Calculated properties

## LaYRhPd in Amm2
r2SCAN results
mean imaginary part of the interband dielectric function from 800 to 2500 nm: 28

## intermetallic WNi6Ir in Fmmm, No. 69
r2SCAN results
calculated SOC-corrected band gap: 0.00 eV

## rubidium erbium zirconium sulfide Rb2Er2ZrS6 in C2/m, No. 12
r²SCAN+rVV10 results
remark: 4f levels left out
energy above hull (E_hull): 0.0 meV atom⁻¹
density: 4.33 g/cm³

## BaSrMgBi2 in Cmc21
r²SCAN+rVV10 results
m_h* (∥ c): 0.15 m_e
m_h* (∥ a): 0.79 m_e
hole effective mass along b: 1.0 m_e

## ScMg2Pd2 in C2/m
r2SCAN results
ΔH_f: -0.62 eV/atom

## orthorhombic CsAlH4
r2SCAN results
B/G: 2.13
v_l: 2.63 km s⁻¹
transverse speed of sound: 1.41 km s⁻¹
mean sound velocity v_m: 1.58 km s⁻¹
Debye temperature (Θ_D): 174 K
minimum lattice thermal conductivity: 0.42 W/m-K

## CsK2I3 in Immm
r²SCAN+rVV10 results
volume per atom: 47.7 Å³ per atom

## LaYMg4 in F-43m
r2SCAN results
nearest-neighbour Mg–Mg distance: 3.06 Å
nearest-neighbour Y–Mg distance: 3.59 Å
nearest-neighbour La–Mg distance: 3.60 Å

## Ba3Ca2Sb3 in P63/mcm
HSE06 results
calculated band gap: 0.15 eV

## C8H24F6N7NiP in P-1, No. 2
r²SCAN+rVV10 shifted to the HSE06 gap results
direct absorption edge (α = 1 μm⁻¹): 4.77 eV
calculated E_onset − E_g: 0.02 eV
direct absorption edge (α = 10 μm⁻¹): 5.08 eV
direct optical absorption coefficient α at λ = 589 nm: 0.00 per μm
ideal solar cell efficiency for a 0.5 μm thick absorber with direct absorption only: 0.0 %

## yttrium cobalt ruthenium phosphide YCoRuP2 in I-4m2, No. 119
r2SCAN results
resistivity–mean free path product along the worst axis: 18.4 ×10⁻¹⁶ Ω m²

## Cu3MgNi4O12 in Im-3
r2SCAN results
average on-site plus induced spin moment μ_s per Ni: 0.75 μ_B

## intermetallic SrHfNi10 in Pmmm, No. 47
r2SCAN results
Hf 5d orbital occupancy per atom: 3.0
Hf 5d-band center vs. E_F (occupied states): -3.05 eV
Ni 3d orbital occupancy per atom: 8.9
Ni 3d-band center vs. E_F (occupied states): -1.99 eV

## hafnium cobalt silicide HfCoSi in Cmcm, No. 63
r2SCAN results
electronic density of states N(E_F) with SO coupling: 0.38 per eV per atom
spin-orbit-corrected cohesive energy E_coh: 5.86 eV/atom

## chromium tantalum sulfide CrTa3S6 in P6322, No. 182
r2SCAN results
remark: metallic, and in good metals electrons carry most of the heat
B/G: 1.24
v_l: 5.06 km s⁻¹
transverse speed of sound: 3.15 km s⁻¹
mean sound velocity v_m: 3.48 km s⁻¹
Debye temperature (Θ_D): 398 K
minimum lattice thermal conductivity: 0.94 W/m-K

## cesium potassium nickel iodide CsKNiI4 in P21/m, No. 11
r²SCAN+U+rVV10 results
absolute value of the spin moment μ_S at the Ni site (SOC included): 1.56 μ_B